Calculated properties

monoclinic Hf2Zr2NbN5 (hafnium zirconium niobium nitride) in C2, monoclinic, W_Zr center (site 1 of 2), 1/6 substitution by r2SCAN+SOC (remark: doubtful: it includes the strain energy of another functional's geometry) => substitution energy E_sub 3.8 eV
orthorhombic Ta5Mo intermetallic in Cmmm, orthorhombic, (010) surface, 6.9 Å thick layer by GGA-PBEsol => DOS within ~0.2 eV of E_F 1.190 states/eV per atom
In3GaScAlP6 in C2 by rSCAN => hole effective mass m_h* harmonically averaged over directions 0.447 m0
tetragonal dilithium oxide(001) slab in P4_2/mnm, tetragonal, 18.4 Å thick layer by SCAN (remark: doubtful: it includes the strain energy of another functional's geometry) => surface energy per unit area 1.4 J/m²
orthorhombic ordered Cd0.2Zn0.8S0.4Se0.6(100) slab in Imm2, orthorhombic, 7.9 Å thick layer by HSE => electron affinity 3.6 eV
B20 RuGe in P2_13, cubic, Sn_Ru center, 1/16 substitution by MACE-MPA-0 (machine-learned potential) => substitution energy E_sub 1.7 eV
UTcC2 in Pnma by HSE => DOS within ~0.4 eV of E_F 0.719 states/eV per atom
rhombohedral CaSn2Bi2 intermetallic in R-3m, rhombohedral by PET-OMAD-S (machine-learned potential) => volume 32 Å3/atom
tetragonal CaRhCoP2 (calcium rhodium cobalt phosphide) in I-4m2, tetragonal by r²SCAN => DOS within ~0.2 eV of E_F 0.448 states/eV per atom, DOS spin polarization near E_F 25.18 %, max. atomic spin moment m_s 0.949 Bohr magnetons
hexagonal Sc6AgTe2 (scandium silver telluride) in P-62m, hexagonal, (10-10) surface, 13.5 Å thick layer by rev-vdW-DF2 (remark: doubtful: it includes the strain energy of another functional's geometry) => surface energy per unit area 1.1 J/m²
hexagonal HfPtGa intermetallic in P-62c, hexagonal by DFT-LDA => DOS within ~0.4 eV of E_F 0.359 states/eV per atom
orthorhombic Mg4La2PtCu intermetallic in Amm2, orthorhombic, neutral V_La center (next to 10 Mg and 3 Pt), periodic cell with 32 atoms by HSE => DOS within ~0.4 eV of E_F 0.461 states/eV per atom